DFT results

compound & symmetry & theory & remark & ΔE$_{mix}$ vs. Cmcm WOF$_{3}$ and Cmcm WOCl$_{3}$ [meV per atom] \\
\hline
W$_{2}$O$_{2}$Cl$_{3}$F$_{3}$ & Pm, #6 & LDA & doubtful: it includes the strain energy of another functional's geometry & -34.80 \\